InGaZnO4 in a low-density amorphous state at 4.75 g/cm³, Ga atom (bonded to 4 O at 1.82 to 1.88 Å) (the lower in coupling of 2 such), quenched, defect-free, sample ID 4
functional: r²SCAN
remark: such values missed their lab check; a learned potential made the glass
⁷¹Ga NMR quadrupolar coupling parameter C_Q: 14.2 MHz
electric field gradient asymmetry parameter: 0.21